Computed values

Crystal	Symmetry	System	measured	Theory	Calculated Eg [eV]
Ga2Te3 (digallium tritelluride)	Cc	-	Ga2Te3 (sphalerite type, F-43m): band gap = 1.1 eV	r2SCAN	0.95
Si4C3Ge	Pm	-	-	PBEsol	0.00
ZrWCoSi2(100) slab	I-4m2	film 7.5 angstroms in thickness	-	HISS	0.00
Pb10Mg2Te3Se6S3	I4/mmm	-	-	r2SCAN	0.46